DFT results

Crystal  Symmetry  Case  Method  Remark  Result
monoclinic zirconium(IV) oxide  -  Nb-F pair (Nb_Zr–Fᵢ), charge +1, spin 1/2, about C1 symmetry, nucleus: F with 2 O at 2.11 to 2.36 Å and 3 Zr at 2.25 to 2.44 Å, part of the defect, 2.11 Å from the atom with the most spin  PBEsol on HSE06 geometries  a lower, rearranged state exists  net spin within the atom's Voronoi cell 0.104 electrons
m-hafnium(IV) oxide  -  F-Si pair (F_O–Si_Hf), charge 0, spin 1/2, on the O site with 3 Hf at a mean 2.08 Å, about C1 symmetry, nucleus: F with 2 Hf at 2.07 to 2.19 Å, part of the defect, 2.54 Å from the atom with the most spin  HSE  -  net spin within the atom's Voronoi cell 0.047 electrons; net s-electron spin within the atom's projector augmented-wave sphere 0.003 electrons; p-projected spin magnetization within the atom's PAW sphere 0.014 electrons
diamond cubic elemental silicon  Fd-3m, cubic  Pt-Sb pair (Pt_Si–Sb_Si), charge 0, spin 1/2, about Cs symmetry, nucleus: Si with 1 Pt at 2.30 Å and 3 Si at 2.32 to 2.41 Å, 2.3 Å from the atom with the most spin, mean of 2 alike  PBEsol on HSE06 geometries  -  net spin within the atom's Voronoi cell 0.046 electrons
hexagonal lanthanum sesquioxide  -  Fe on the La site (Fe_La), charge +2, spin 7/2, about Cs symmetry, nucleus: La with 7 O at 2.34 to 2.72 Å, 3.41 Å from the atom with the most spin, mean of 2 alike  r²SCAN on HSE06 geometries  -  net spin within the atom's Voronoi cell 0.002 electrons
wurtzite GaN  P63mc  Li on Ga's site next to P on N's site, charge +1, spin 1/2, about C1 symmetry, nucleus: P with 1 N at 1.75 Å, 1 Li at 2.28 Å and 2 Ga at 2.32 to 2.33 Å, part of the defect and with the most spin  PBEsol on HSE06 geometries  this charge is never the stable one  net spin within the atom's Voronoi cell 0.388 electrons
hafnon (hafnium(IV) silicate)  -  La-P pair (La_Hf–P_Si), charge -1, spin 1/2, about C1 symmetry, nucleus: Si with 4 O at 1.62 to 1.63 Å, 3.29 Å from the atom with the most spin  DD-PBE0 on HSE06 geometries  this charge is never the stable one  net spin within the atom's Voronoi cell 0.009 electrons
cubic yttrium sesquioxide  -  Sb on the Y site (Sb_Y), charge +1, spin 1/2, on the Y site with 6 O at a mean 2.28 Å, about C3 symmetry, nucleus: Y with 6 O at 2.24 to 2.32 Å, 4.02 Å from the atom with the most spin, mean of 3 alike  PBEsol on HSE06 geometries  this charge is never the stable one  net spin within the atom's Voronoi cell 0.005 electrons
4H-SiC  P63mc  C on Si's site next to Ti on Si's site, 4H polytype, charge -1, spin 1/2, on the quasi-cubic site of Si and the quasi-cubic site of Si, about C1 symmetry, nucleus: Si with 4 C at 1.83 to 1.90 Å, 3.15 Å from the atom with the most spin  DD-PBE0 on HSE06 geometries  -  net spin within the atom's Voronoi cell 0.010 electrons
cubic diamond (carbon)  -  substitutional Pt impurity (Pt_C), charge -1, spin 3/2, about Td symmetry, nucleus: C with 4 C at 1.54 Å, 4.62 Å from the atom with the most spin, mean of 4 alike  r²SCAN on HSE06 geometries  -  net spin within the atom's Voronoi cell 0.003 electrons
zinc-blende GaP  F-43m  Cd on Ga's site next to Zn on Ga's site, charge -1, spin 1/2, about Cs symmetry, nucleus: Ga with 4 P at 2.31 to 2.37 Å, 2.31 Å from the atom with the most spin, mean of 2 alike  DD-PBE0 on HSE06 geometries  -  net spin within the atom's Voronoi cell 0.001 electrons
cubic gallium monoarsenide  -  As-vacancy pair (As_Ga–V_Ga), charge 0, spin 1/2, about C1 symmetry, nucleus: As with 3 Ga at 2.42 to 2.45 Å, 3.66 Å from the atom with the most spin  DD-PBE0 on HSE06 geometries  probably depends on the cell's size  net spin within the atom's Voronoi cell 0.039 electrons
α-germanium  -  substitutional Pt impurity (Pt_Ge), at the measured lattice, charge +1, spin 1/2, about C3v symmetry, nucleus: Ge with 4 Ge at 2.44 to 2.46 Å, 4.05 Å from the atom with the most spin, mean of 3 alike  HSE  sensitive to the k-mesh  net spin within the atom's Voronoi cell 0.037 electrons; net s-electron spin within the atom's projector augmented-wave sphere 0.006 electrons; p-projected spin magnetization within the atom's PAW sphere 0.017 electrons; d-projected spin magnetization within the atom's PAW sphere 0.001 electrons
zinc-blende SiGe  F-43m  Au on Si's site, an ordered alloy, charge 0, spin 1/2, about Cs symmetry, nucleus: Si with 4 Ge at 2.38 to 2.41 Å, 2.38 Å from the atom with the most spin, mean of 2 alike  PBEsol on HSE06 geometries  not the lowest state that a search found; the ground state is unsure; sensitive to the k-mesh  net spin within the atom's Voronoi cell 0.036 electrons
ordered Hf₀.₅Zr₀.₅O₂  Pc, monoclinic  Ta on the Hf site (Ta_Hf), polar orthorhombic phase, Hf and Zr in alternate (001) planes, charge -2, spin 1/2, about C1 symmetry, nucleus: Ta with 6 O at 2.06 to 2.36 Å, part of the defect and with the most spin  PBEsol on HSE06 geometries  this charge is never the stable one  net spin within the atom's Voronoi cell 0.495 electrons
monoclinic gallium sesquioxide  -  Be-Hf pair (Be_Ga–Hf_Ga), charge +1, spin 1/2, on the Ga site with 4 O at a mean 1.84 Å and the Ga site with 6 O at a mean 2.00 Å, about C1 symmetry, nucleus: Hf with 6 O at 2.02 to 2.13 Å, part of the defect, 4.68 Å from the atom with the most spin  r²SCAN on HSE06 geometries  -  net spin within the atom's Voronoi cell 0.000 electrons
beta-trisilicon tetranitride  -  C-Mg pair (C_N–Mg_Si), charge 0, spin 1/2, on the N site with 3 Si at a mean 1.73 Å, about C1 symmetry, nucleus: Si with 3 N at 1.71 to 1.73 Å and 1 C at 1.91 Å, 1.91 Å from the atom with the most spin, the lower in isotropic coupling's size of 2 such  DD-PBE0 on HSE06 geometries  -  net spin within the atom's Voronoi cell 0.006 electrons